Computed values

## ferroelectric orthorhombic (Pca2_1) Hf0.5Zr0.5O2(111) sandwiched between short-circuited Rh(111) electrodes, 6 cation planes thick, ordered alloy, fcc Rh strained to fit the film, abrupt single-domain model, polarization counted from cubic fluorite, with 1/2 O removed for each outermost cation at its top interface, polarized away from the top interface, at the interface that the polarization points toward
r2SCAN+rVV10 results
remark: not checked against measurements
Hf(film)–Rh(electrode) contacts per unit interface area: 13.3 per nm²
minimum d(Hf–Rh) across the interface (film Hf, electrode Rh): 2.89 Å
average length of interfacial contacts between Hf atoms of the film and Rh atoms of the electrode: 3.22 Å